Calculated properties

[DFT (PBEsol)] Mg3Bi [Pm-3m]: compression modulus = 43 GPa
[MACE-MPA-0 (machine-learned potential)] HfSiC2 [P63mc]: compression modulus = 154 GPa
[SevenNet-l3i5 (machine-learned potential)] B6AlSb7 [R3]: compression modulus = 75 GPa
[MACE-MPA-0 (machine-learned potential)] YIr5 [P6/mmm]: compression modulus = 239 GPa
[PBE+D3(BJ)] CdCl2-type cadmium bromide: compression modulus = 19 GPa
[WC] SrTe2 [I4/mcm]: compression modulus = 38 GPa
[MACE-MPA-0 (machine-learned potential)] HfTa3C4 [Pm-3m]: compression modulus = 354 GPa
[DFT-LDA] ZrO2 [Fm-3m]: compression modulus = 271 GPa [experiment: ZrO2 (cubic, Fm-3m): bulk modulus = 239 GPa (film, nanostructure, nanocrystalline, 5-10 nm grains, stabilizer-free, derived from indentation, nanoindentation)]